Simulation summary

DFT-PBEsol run on Y2Fe2In intermetallic (#10) finished: average volume per atom = 20.0 Å^3/atom
DFT (LDA) run on Cu3SbTe4(110) slab (#31), 11.1 Å thin film (remark: doubtful: it includes the strain energy of another functional's geometry) finished: E_surf = 0.40 J m-2
PBE0 run on SrHOBr (#186), N_O, sublattice concentration 1/8 (remark: doubtful: the cells may be in different spin or electronic states, so their differences needn't come from the stated change) finished: calculated width of the largest electronic gap close to EF = 3.850 eV, calculated E_LUMO − E_HOMO = 0.000 eV
DFT-PBEsol run on PdAg2F5 (P-1) finished: calculated E_LUMO − E_HOMO = 0.000 eV
r2SCAN+rVV10 run on Fe6CoSi (P4/mmm), neutral Fe-on-Co antisite, 32-atom cell, from the pure elements (remark: doubtful: it includes the strain energy of another functional's geometry) finished: defect formation energy = 0.31 eV
EAM (force field) run on FeCo5Ni2 intermetallic (#139) finished: compression modulus = 171 GPa
MACE-MPA-0+D3(BJ) (machine-learned potential) run on Sc2InN3 (scandium indium nitride) (#59) finished: average volume per atom = 11.6 Å^3/atom
rVV10 run on Mg4AsSe2I (#82) (remark: doubtful: it includes the strain energy of another functional's geometry) finished: formation energy per atom = -1.02 eV atom⁻¹
DFT-PBEsol run on CuNi3Sn2Sb (copper nickel tin antimonide) (#8), (010) face, 9.9 Å thin film finished: density of electronic states g(E) within roughly 0.2 eV on either side of the Fermi level = 0.623 states/eV per atom
rev-vdW-DF2 run on CrSb3Se6S2 (#12) finished: net magnetization = 0.15 μ_B/atom
SevenNet-0 (machine-learned potential) run on Sc2N (scandium nitride) (#166), (11-20) face, 6.4 Å thin film finished: E_surf = 1.45 J m-2
DFT-PBEsol run on Ni6Ge2Si (P-62m), Fe substituting for Ni (13-fold site), 1 in 18 finished: a = 6.474 Å, unit-cell parameter c = 2.795 Å, average nearest-neighbor distance at the 13-coordinate dopant site = 2.577 Å, per-atom volume change ΔV/V0 = -0.039 %
DFT (LDA) run on Ti11NbNi12Ag6 intermetallic (#38) finished: density of electronic states g(E) within roughly 0.4 eV on either side of the Fermi level = 0.886 states/eV per atom
DFT-r2SCAN run on LiBaBi intermetallic (#194), S_Bi, sublattice concentration 1/8 (remark: doubtful) finished: average nearest-neighbor distance at the 3-coordinate dopant site = 2.644 Å
DFT-PBEsol run on BaAgSb (barium silver antimonide) (#109), (100) face, 7.1 Å thin film finished: electron work function = 3.34 eV
DFT-r2SCAN run on CaPt2AuO6 (calcium platinum gold oxide) (#12) finished: density of electronic states g(E) within roughly 0.4 eV on either side of the Fermi level = 0.255 states/eV per atom
DFT-PBEsol run on Ni2AuCu (I-4m2) finished: net magnetization = 0.16 μ_B/atom
MACE-MPA-0+D3(BJ) (machine-learned potential) run on Cd4HgSe5 (R3m), (11-20) surface, 4.3 Å film finished: E_surf = 0.36 J m-2
PET-MAD-S 1.6 (machine-learned potential) run on ordered Ta0.5Nb0.5W0.5Mo0.5 (#216) finished: softest optical mode frequency at q = 0 (negative if unstable) = 143.8 cm⁻¹
HSE06+D3(BJ) run on Hf2TiSnS8 (C2/m), sheet, 2 layers finished: calculated Eg^dir = 1.613 eV
DFT-HSE06 run on K2NaNbO4 (I-4) finished: calculated Eg^dir = 5.482 eV
DFT-PBEsol run on scheelite-type ScVO4 (I41/a), (001) surface, 10.5 Å film finished: ionization potential = 7.75 eV
PET-MAD-S 1.6 (machine-learned potential) run on RbLiPbCl6 (rubidium lithium lead chloride) (#149), (11-20) face, 6.6 Å thin film finished: E_surf = 0.11 J m-2
DFT-PBEsol run on VNi6Ge6 (P6/mmm) finished: vt (polycrystal) = 3.053 km/s, Debye temperature derived from elastic moduli = 435.3 K
HISS run on Cd5S3Te2 (R3m), (11-20) surface, 8.6 Å film (remark: doubtful: it includes the strain energy of another functional's geometry) finished: E_surf = 0.27 J m-2
HISS+SOC run on VHfTaC3 (vanadium hafnium tantalum carbide) (#107), (100) face, 4.7 Å thin film finished: electron work function = 4.04 eV
DFT (LDA) run on G-phase Al16Ni7Ti6, Co_Ni (site 1 of 2), sublattice concentration 1/7 finished: density of electronic states g(E) within roughly 0.4 eV on either side of the Fermi level = 0.434 states/eV per atom
HSEsol run on silicon(IV) oxide (SiO2) (#72), Ir_Si (site 1 of 2), 8.33% Ir-doped finished: calculated width of the largest electronic gap close to EF = 2.428 eV, calculated E_LUMO − E_HOMO = 2.428 eV, total spin moment ms of the cell = 1 Bohr magnetons, highest spin moment of any atom = 0.474 Bohr magnetons; vs lab value: undoped SiO2 (amorphous, fused silica): band gap 9.0 eV (298 K)
DFT-PBEsol run on GaBiTe2 (R-3m), (10-10) surface, 7.6 Å film finished: ionization potential = 4.62 eV
DFT-HSE06 run on In2STe2 (Imm2), (100) surface, 4.4 Å film finished: calculated bandgap = 2.52 eV
DFT-r2SCAN run on VCu2 intermetallic (#191), (11-20) face, 8.3 Å thin film finished: average nearest-neighbor distance = 2.385 Å, height difference between the highest and lowest nuclei in the film = 6.302 Å, minimum nearest-neighbour distance = 2.354 Å
DFT-HSE06 run on Rb3RhClF5 (Cm) finished: mean Cl NN distance = 2.338 Å, mean F NN distance = 1.983 Å